1. methylated a-SiO2 representing SiOCH, with surface densities of 2.8 nm⁻² for Si-CH3 and 1.4 nm⁻² for OH, reaction OH* + Hhfac → hfac* + H2O (Hhfac = hexafluoroacetylacetone (enol)), 10 Pa gas pressure, 1.45 nm² cell: transition-state theory on ωB97M-V//r2SCAN+rVV10 (remark: r2SCAN+rVV10 missed its lab check on sticking probabilities; one patch of a glass that a learned potential made; the slab may have a lower form) Arrhenius activation energy referenced to the adsorbed state at 250 °C 1.06 eV, log10 of the rate constant from the adsorbed state in s⁻¹ at 250 °C 2.4, log10 of the reverse rate constant in s⁻¹ at 250 °C 6.8, log10 of the reaction probability per surface collision at 250 °C -8.5
2. amorphous Si3N4 with 4.3 NH2 and 4.3 NH per nm², reaction [C5H7O2]* + RuO4 → [C5H7O2]O2RuO2* at a full inhibitor layer of acetylacetone (enol) (bound by Hacac + NH2* → C5H7O2* + NH3; 3.4 per nm²), less one molecule per cell,, 1.16 nm² cell, gas at 10 Pa: transition-state theory on rev-vdW-DF2//r2SCAN+rVV10 (remark: not checked against measurements; an unconfirmed saddle; its edge-sharing tetrahedra may be unusually reactive; one patch of a glass that a learned potential made; the slab has a lower form; with estimated vibrations) Arrhenius activation energy referenced to the adsorbed state at 250 °C 0.28 eV, log10 of the rate constant from the adsorbed state in s⁻¹ at 250 °C 9.1, log10 of the reverse rate constant in s⁻¹ at 250 °C 0.8, log10(forward TOF / s⁻¹) at 250 °C, without the back reaction 1.5
3. bare Ru(0001) slab, reaction MoO2Cl2 → MoO2Cl2* (between the inhibitors) at a full inhibitor layer of bis(dimethylamino)dimethylsilane (bound by SiMe2(NMe2)2 → SiC6H17N2* + ½ H2; 1.9 per nm²), 10 Pa gas pressure, 1.57 nm² cell: transition-state theory on optB88-vdW//r2SCAN+rVV10 (remark: not checked against measurements; from a constrained structure, not a true saddle; the adsorbed precursor is ionized, so this holds only at about one per cell; the inhibitors move aside, over an unknown barrier; the top may be a constrained point on the way into the layer; with estimated vibrations) Arrhenius activation energy referenced to the adsorbed state at 400 °C 0.27 eV, log10 of the rate constant from the adsorbed state in s⁻¹ at 400 °C 10.1
4. amorphous WO3 with 4.1 OH per nm² (a model of tungsten's native oxide), reaction O-H* + Ru(tmm)(CO)3 → O-Ru(CO)3(tmm·H)* (Ru(tmm)(CO)3 = tricarbonyl(trimethylenemethane)ruthenium) at a full inhibitor layer of (dimethylamino)trimethylsilane (bound by SiMe3(NMe2) + H* → SiC3H9* + C2H7N; 2.7 per nm²), 1.46 nm² cell, gas at 10 Pa: transition-state theory on r2SCAN+rVV10 (remark: not checked against measurements; a higher saddle may lie on the way; one patch of a glass that a learned potential made; with estimated vibrations) Arrhenius activation energy referenced to the adsorbed state at 250 °C 2.79 eV, log10 of the frequency factor for reaction of the adsorbed molecule in s⁻¹ at 250 °C 13.0, log10 of the rate constant from the adsorbed state in s⁻¹ at 250 °C -13.8, log10 of the reverse rate constant in s⁻¹ at 250 °C 12.0, log10(forward TOF / s⁻¹) at 250 °C, without the back reaction -23.7
5. a-TiO2 slab with 4.1 surface OH per nm², reaction O-H* + HfCl4 → O-HfCl3* + HCl at a full inhibitor layer of trimethoxy(propyl)silane (bound by Si(nPr)(OMe)3 + H* → SiC5H13O2* + CH4O; 2.0 per nm²), less one molecule per cell,, 10 Pa gas pressure, 1.46 nm² cell: transition-state theory on r2SCAN+rVV10 (remark: not checked against measurements; an unconfirmed saddle; one patch of a glass that a learned potential made; with estimated vibrations) Arrhenius activation energy referenced to the adsorbed state at 250 °C 0.60 eV, log10 of the frequency factor for reaction of the adsorbed molecule in s⁻¹ at 250 °C 13.1, log10 of the rate constant from the adsorbed state in s⁻¹ at 250 °C 7.4, log10 of the reverse rate constant in s⁻¹ at 250 °C 12.5, log10 of the reaction probability per surface collision at 250 °C 0.0
6. bare TiN(100), reaction C6H6N* + H2O → aniline + OH* at a full inhibitor layer of aniline (bound by aniline → C6H6N* + ½ H2; 4.5 per nm²), 1.78 nm² cell, gas at 10 Pa: transition-state theory on rev-vdW-DF2//r2SCAN+rVV10 (remark: r2SCAN+rVV10 missed its lab check on layers' densities and losses) Arrhenius activation energy referenced to the adsorbed state at 250 °C 0.06 eV, log10 of the rate constant from the adsorbed state in s⁻¹ at 250 °C 12.2, log10 of the reverse rate constant in s⁻¹ at 250 °C 11.0, Arrhenius activation energy for desorption of the gaseous product at 250 °C 1.47 eV, log10(k_des/s⁻¹) of the gaseous product at 250 °C 4.5, log10 of the reaction probability per surface collision at 250 °C -1.2
7. a-HfO2 slab with 6.7 surface OH per nm², reaction O-H* + Hf(NMe2)4 → O-Hf(NMe2)3* + HNMe2 (Hf(NMe2)4 = tetrakis(dimethylamido)hafnium) at a full inhibitor layer of (diethylamino)trimethylsilane (bound by SiMe3(NEt2) + H* → SiC3H9* + C4H11N; 2.5 per nm²), 10 Pa gas pressure, 1.19 nm² cell: transition-state theory on HSE06-D3(BJ)//r2SCAN+rVV10 (remark: not checked against measurements; one patch of a glass that a learned potential made; the top may be a constrained point on the way into the layer; with estimated vibrations) Arrhenius activation energy referenced to the adsorbed state at 250 °C 1.61 eV, log10 of the rate constant from the adsorbed state in s⁻¹ at 250 °C -5.6, log10 of the reaction probability per surface collision at 250 °C -16.1
8. a-Al2O3 slab with 7.2 surface OH per nm², reaction O-H* + Ru(EtCp)2 → O-Ru(EtCp)* + EtCpH (Ru(EtCp)2 = bis(ethylcyclopentadienyl)ruthenium) at a full inhibitor layer of acetic acid (bound by AcOH + OH* → C2H3O2* + H2O; 5.4 per nm²), less one molecule per cell,, 10 Pa gas pressure, 1.11 nm² cell: transition-state theory on r2SCAN+rVV10 (remark: not checked against measurements; from a constrained structure, not a true saddle; one patch of a glass that a learned potential made; the reference layer relaxed to a lower form; the slab has a lower form; with estimated vibrations) Arrhenius activation energy referenced to the adsorbed state at 250 °C 2.53 eV, log10 of the frequency factor for reaction of the adsorbed molecule in s⁻¹ at 250 °C 11.9, log10 of the rate constant from the adsorbed state in s⁻¹ at 250 °C -12.5, log10 of the reverse rate constant in s⁻¹ at 250 °C 7.9, log10 of the reaction probability per surface collision at 250 °C -23.6
9. bare W(110) slab, reaction Hf(OiPr)4 → C12H27HfO4* + H* (by C-H scission; Hf(OiPr)4 = tetraisopropoxohafnium) at a full inhibitor layer of butanethiol (bound by BuSH → C4H9* + S* + ½ H2; 2.7 per nm²), 10 Pa gas pressure, 1.48 nm² cell: transition-state theory on optB88-vdW//r2SCAN+rVV10 (remark: not checked against measurements; an unconfirmed saddle; its electronic state is in doubt; with estimated vibrations) Arrhenius activation energy referenced to the adsorbed state at 250 °C 1.15 eV, log10 of the rate constant from the adsorbed state in s⁻¹ at 250 °C -1.5
10. bare Cu(111) slab, reaction Hf(NMe2)4 → C8H23HfN4* + H* (by C-H scission; Hf(NMe2)4 = tetrakis(dimethylamido)hafnium) at a full inhibitor layer of thiophene (bound by thiophene → C4H3S* + ½ H2; 4.7 per nm²), 10 Pa gas pressure, 1.48 nm² cell: transition-state theory on optB88-vdW//r2SCAN+rVV10 (remark: not checked against measurements; an unconfirmed saddle; the inhibitors move aside, over an unknown barrier; with estimated vibrations) Arrhenius activation energy referenced to the adsorbed state at 250 °C 1.92 eV, log10 of the rate constant from the adsorbed state in s⁻¹ at 250 °C -8.6, log10 of the reaction probability per surface collision at 250 °C -21.8
11. H-terminated Si0.5Ge0.5(100)-(2×1) (one H per dimer atom), reaction Ge-H* + Ru(tmm)(CO)3 → Ge-Ru(CO)3(tmm·H)* (Ru(tmm)(CO)3 = tricarbonyl(trimethylenemethane)ruthenium), 10 Pa gas pressure, 1.22 nm² cell: transition-state theory on optB88-vdW//r2SCAN+rVV10 (remark: r2SCAN+rVV10 missed its lab check on sticking probabilities; from a constrained structure, not a true saddle; one random arrangement of the alloy; with estimated vibrations) Arrhenius activation energy referenced to the adsorbed state at 250 °C 1.40 eV, log10 of the rate constant from the adsorbed state in s⁻¹ at 250 °C -1.3, log10 of the reverse rate constant in s⁻¹ at 250 °C -5.7, log10 of the reaction probability per surface collision at 250 °C -13.8
12. a-Ta2O5 slab with 4.7 surface OH per nm², reaction Ru(tmm)(CO)3 → Ru(tmm)(CO)2* + CO (Ru(tmm)(CO)3 = tricarbonyl(trimethylenemethane)ruthenium) at a full inhibitor layer of (dimethylamino)trimethylsilane (bound by SiMe3(NMe2) + H* → SiC3H9* + C2H7N; 3.9 per nm²), 10 Pa gas pressure, 1.27 nm² cell: transition-state theory on HSE06-D3(BJ)//r2SCAN+rVV10 (remark: not checked against measurements; from a constrained structure, not a true saddle; one patch of a glass that a learned potential made; the slab has a lower form; with estimated vibrations) Arrhenius activation energy referenced to the adsorbed state at 250 °C 6.15 eV, log10 of the rate constant from the adsorbed state in s⁻¹ at 250 °C -46.4, log10 of the reaction probability per surface collision at 250 °C -59.6
13. 2×1-reconstructed Si(100) with both atoms of each dimer terminated by one H apiece, reaction Ru(PhEt)(Et-chd) → Ru(PhEt)* + Et-chd (Ru(PhEt)(Et-chd) = (1-ethyl-1,4-cyclohexadiene)(ethylbenzene)ruthenium), 10 Pa gas pressure, 1.18 nm² cell: transition-state theory on HSE06-D3(BJ)//r2SCAN+rVV10 (remark: r2SCAN+rVV10 missed its lab check on sticking probabilities; a lower path may exist; from a constrained structure, not a true saddle; with estimated vibrations) Arrhenius activation energy referenced to the adsorbed state at 250 °C 0.46 eV, log10 of the rate constant from the adsorbed state in s⁻¹ at 250 °C 6.1, log10 of the reaction probability per surface collision at 250 °C -5.7
14. bare Mo(110), reaction MoCl5 → MoCl4* + Cl* at a full inhibitor layer of 1-hexyne (bound by BuCCH → C6H9* + ½ H2; 5.9 per nm²), less one molecule per cell,, 1.54 nm² cell, gas at 10 Pa: transition-state theory on rev-vdW-DF2//r2SCAN+rVV10 (remark: not checked against measurements; from a constrained structure, not a true saddle; the adsorbed precursor is ionized, so this holds only at about one per cell; the inhibitors move aside, over an unknown barrier; the rate leaves out the wait in a deeper state, so may be far too fast; the top may be a constrained point on the way into the layer; with estimated vibrations) Arrhenius activation energy referenced to the adsorbed state at 400 °C 0.86 eV, log10 of the rate constant from the adsorbed state in s⁻¹ at 400 °C 5.7, log10(forward TOF / s⁻¹) at 400 °C, without the back reaction -0.2
15. Cu2O(100) slab with 5.6 bridge-bonded OH per nm² (native Cu oxide model), reaction [C2H5O]* + Ru(EtCp)2 → EtCp* + [C2H5O]Ru(EtCp) (Ru(EtCp)2 = bis(ethylcyclopentadienyl)ruthenium) at a full inhibitor layer of ethanol (bound by EtOH + OH* → C2H5O* + H2O; 5.6 per nm²), 10 Pa gas pressure, 1.43 nm² cell: transition-state theory on r2SCAN+rVV10 (remark: not checked against measurements; from a constrained structure, not a true saddle; with estimated vibrations) Arrhenius activation energy referenced to the adsorbed state at 250 °C 5.52 eV, log10 of the frequency factor for reaction of the adsorbed molecule in s⁻¹ at 250 °C 14.0, log10 of the rate constant from the adsorbed state in s⁻¹ at 250 °C -39.1, log10 of the reaction probability per surface collision at 250 °C -53.1
16. bare Co(0001) slab, reaction Hf(NMe2)4 → C8H23HfN4* + H* (by C-H scission; Hf(NMe2)4 = tetrakis(dimethylamido)hafnium) at a full inhibitor layer of acetylacetone (enol) (bound by Hacac → C5H7O2* + ½ H2; 2.7 per nm²), less one molecule per cell,, 10 Pa gas pressure, 1.47 nm² cell: transition-state theory on optB88-vdW//r2SCAN+rVV10 (remark: not checked against measurements; with estimated vibrations) Arrhenius activation energy referenced to the adsorbed state at 250 °C 0.24 eV, log10 of the rate constant from the adsorbed state in s⁻¹ at 250 °C 10.8, log10 of the reverse rate constant in s⁻¹ at 250 °C 7.5, log10 of the reaction probability per surface collision at 250 °C -5.7
17. Mo native oxide, modeled as a-MoO3 with 4.1 OH/nm², reaction O-H* + MoCl5 → O-MoCl4* + HCl at a full inhibitor layer of butanethiol (bound by BuSH + OH* → C4H9S* + H2O; 4.1 per nm²), less one molecule per cell,, 10 Pa gas pressure, 1.46 nm² cell: transition-state theory on HSE06-D3(BJ)//r2SCAN+rVV10 (remark: not checked against measurements; from a constrained structure, not a true saddle; one patch of a glass that a learned potential made; the products lie above the transition state; with estimated vibrations) Arrhenius activation energy referenced to the adsorbed state at 400 °C 1.14 eV, log10 of the rate constant from the adsorbed state in s⁻¹ at 400 °C 5.1, log10 of the reaction probability per surface collision at 400 °C -4.9